Calculated properties

r2SCAN+SOC gives a neutral Ga vacancy (4-fold site) in Ba2In5Ga3 (space group P-4m2) (30-atom cell) a density of states within about 0.4 eV of the Fermi level of 0.273 states/eV per atom.
HSE12 predicts that a (001)-oriented film of CsLiPbSe2 (~10 Å thick, indexed on the ordered crystal's axes, outermost Cs replaced by Rb) has a theoretical band gap of 2.30 eV.
r2SCAN+D3(BJ) predicts that Ag5In4 (010) (space group P-1, triclinic) (9.1 Å thick film) has a work function of 4.25 eV.
SG4 predicts that the (100) surface of LaCuNiGe2 (space group I-4m2) (4.2 Å film) (remark: doubtful: it includes the strain energy of another functional's geometry) has a surface energy of 1.47 J/m².
SevenNet-0 (machine-learned potential) gives a sulfur-on-tellurium substitution in Cd2HgSe2Te (space group Imm2, orthorhombic) (1 out of 5) a substitution energy of -0.06 eV.
MACE-MPA-0 (machine-learned potential) gives HfZr2SnO8 (space group P-42m, tetragonal) an energy of formation of -3.09 eV per atom.
r2SCAN gives V2NiAu (space group P4/mmm, tetragonal) a density of states within about 0.4 eV of the Fermi level of 0.981 states/eV per atom.
r2SCAN gives MgZrPtPd (110) (space group F-43m, cubic) (11.4 Å thick film) (remark: doubtful) a density of states within about 0.2 eV of the Fermi level of 0.597 states/eV per atom.
HSE06 gives an oxygen-on-nitrogen substitution in Sc2TiSnN (space group P4/mmm, tetragonal) (1 out of 6) a density of states within about 0.4 eV of the Fermi level of 0.641 states/eV per atom.
PBEsol predicts that Mg7InSn2 (100) (space group I4/mmm, tetragonal) (7.2 Å thick film) has a density of states within about 0.2 eV of the Fermi level of 0.323 states/eV per atom.
SCAN+rVV10 predicts that a gallium-on-gold substitution (8-fold site) in Sr3Au9Ag2 (space group C2/m, monoclinic) (1 out of 18) (remark: doubtful: it includes the strain energy of another functional's geometry) has a substitution energy of -0.17 eV.
MACE-MPA-0 (machine-learned potential) gives a neutral manganese interstitial in MnGaGe (space group I4/mmm, tetragonal) (30-atom supercell, referenced to the pure elements) a defect formation energy of 0.64 eV.